First-principles data

* Ba₂SeCl₂ [No. 164]: r2SCAN+rVV10 shifted to the HSE06 gap refractive index for 589 nm light polarised normal to the c axis 1.98, n (E ∥ c, λ = 589 nm) 1.95
* Sr₇Bi₃N₂ [No. 65]: r2SCAN+rVV10 interband part of Im ε(ω) at a photon energy of 0.5 eV 8.3, interband part of Im ε(ω) at a photon energy of 0.75 eV 5.1, interband part of Im ε(ω) at a photon energy of 1 eV 3.1, interband part of Im ε(ω) at a photon energy of 1.25 eV 4.1, interband part of Im ε(ω) at a photon energy of 1.5 eV 2.9, interband part of Im ε(ω) at a photon energy of 2 eV 3.2
* MgIr₂In₂ [No. 71]: r2SCAN mean Bader atomic volume of magnesium 5.7 Å^3, mean Bader atomic volume of iridium 24.7 Å^3, mean Bader atomic volume of indium 17.7 Å^3
* K₅RhO₄ [No. 59]: r2SCAN mean Bader atomic volume of potassium 18.3 Å^3, mean Bader atomic volume of rhodium 17.0 Å^3, mean Bader atomic volume of oxygen 17.5 Å^3
* Rb4NaZn3F12 [Im-3m]: r2SCAN density of states at the Fermi energy 0.32 per eV per atom
* Sc₂CrHfS₆ [No. 146]: r2SCAN bulk modulus 82 GPa
* K2NaOI [P4/mmm]: r2SCAN+rVV10 distance to the convex hull 49 meV/atom, cohesive energy of the solid 2.89 eV atom⁻¹, theoretical density 3.08 g/cm3, E_form (SOC) -1.428 eV atom⁻¹
* KMnAmWO6 [P21]: r2SCAN+U K-site V_zz 1.62 ×10²¹ V/m², EFG asymmetry parameter η at the K site 0.28, K NQCC (absolute value) 2.37 MHz, highest pure quadrupole resonance frequency of potassium 1.20 MHz, Mn-site V_zz -0.63 ×10²¹ V/m², EFG asymmetry parameter η at the Mn site 0.66
* Rh3Ga [Pmmn]: r2SCAN unscreened plasma frequency 3.27 eV, √⟨v_F²⟩ 2.66 ×10⁵ m/s, ρλ 14.0 ×10⁻¹⁶ Ω m², lowest plasma frequency ω_p 2.60 eV, maximum plasma frequency 3.73 eV, resistivity scaling figure of merit ρλ for the best axis 11.3 ×10⁻¹⁶ Ω m²
* Tc₅Si₃ [No. 140]: r2SCAN shortest Si–Si distance 2.41 angstrom, shortest Tc–Tc distance 2.41 angstrom, nearest-neighbour Tc–Si distance 2.44 angstrom
* Cu₂MgO₄ [No. 227]: r2SCAN average volume per atom 10 Å³ per atom
* LaY3P4 [Cmmm]: r2SCAN real part of the dielectric constant at a wavelength of 633 nm 8.1, imaginary relative permittivity (2nk) at 633 nm 9.5
* CoPtSn₄ [No. 166], tin-119 Mössbauer spectra: r2SCAN ⟨δ⟩ relative to CaSnO₃ or SnO₂ 1.86 mm/s
* PbCu₃TeO₇ [No. 62]: r2SCAN+U n(Pb 6s) per atom summed over filled states 1.9, centre of gravity of the occupied Pb 6s states with respect to the top of the valence band -5.48 eV, n(Pb 6p) per atom summed over filled states 0.9, centre of gravity of the occupied Pb 6p states with respect to the top of the valence band -3.34 eV, n(Cu 3d) per atom summed over filled states 9.2, centre of gravity of the occupied Cu 3d states with respect to the top of the valence band -3.53 eV
* Y₈ZnAs₃Te₄ [No. 166]: r2SCAN+rVV10 average Y Bader charge 1.71 e, average Zn Bader charge -2.01 e, average As Bader charge -1.97 e, average Te Bader charge -1.44 e
* Ag₁₅In₄Sn [No. 123]: r2SCAN n(Sn 5s) per atom summed over filled states 1.7, centre of gravity of the occupied Sn 5s states with respect to the Fermi energy -7.38 eV, n(Sn 5p) per atom summed over filled states 3.1, centre of gravity of the occupied Sn 5p states with respect to the Fermi energy -3.30 eV
* Na3Ca2NpS6 [C2/m]: r2SCAN N_V (300 K) 2.4e+20 cm^-3, splitting between the top valence band and the next same-spin band 0.11 eV, energy distance to the opposite-spin VBM 0.58 eV
* Eu₂O₂(SO₄) [No. 15]: r2SCAN fractional change in magnetic moment per fractional change in volume 0.16, bulk modulus 118 GPa
* YMnC₂ [No. 194]: r2SCAN reflectance trough wavelength 540 nm, R at the reflectance dip 30 %
* Mn₂PdAu [No. 47]: r2SCAN product of resistivity and electron mean free path along the least favourable axis 19.5 ×10⁻¹⁶ Ω m²
* NaNpMo₂O₈ [No. 82]: r2SCAN magnetic moment 0.0 Bohr magnetons per atom
* NaTl₃V₂Cl₉ [No. 12]: r2SCAN+U+rVV10 average volume per atom 25 Å³ per atom
* CaMoN₃ [No. 12]: r2SCAN C46 22.3 GPa
* ScMn₃Si₂ [No. 191]: r2SCAN unscreened plasma frequency 2.65 eV, √⟨v_F²⟩ 3.03 ×10⁵ m/s, ρλ 22.6 ×10⁻¹⁶ Ω m², lowest plasma frequency ω_p 1.60 eV, maximum plasma frequency 3.99 eV, resistivity scaling figure of merit ρλ for the best axis 10.4 ×10⁻¹⁶ Ω m²